## SiO₂ (amorphous, surface OH: 4.1 nm⁻²), band of the skeletal bend at CH bonded to two C and Hf (mixed with the skeletal bend at Hf bonded to five C and three O; bend of CH bonded to two C and Hf; 2 modes per cell) at the reacting site after the step O-H* + (O)2Hf(C5H5)(NMe2)* → (O)3Hf(C5H5)* + HNMe2 (earlier: HfCp(NMe2)3 binds at O-H and loses NMe2 as HNMe2, then the grafted group loses NMe2 as HNMe2 to another O-H), 1.5 nm² cell
r2SCAN+rVV10 results
remark: not checked against measurements; one small patch, and a learned potential made the glass; the product may have lower forms
IR intensity per cell from the dynamic dipole normal to the surface: 2.2 km/mol